DFT results

Ba2InO3Br [No. 129], +2% equibiaxial strain in (001) / r²SCAN / atomic volume: 20.6 Å³/atom
MgLa2Y [No. 123] / HSE06 / atomic volume: 33.8 Å³/atom
Ba2IrZnN [P4/mmm], -1% uniaxial strain along [110] / PBEsol / atomic volume: 24.3 Å³/atom
Si3Ge7 [No. 160], -1% equibiaxial strain in (0001) / Tersoff (force field) / atomic volume: 21.5 Å³/atom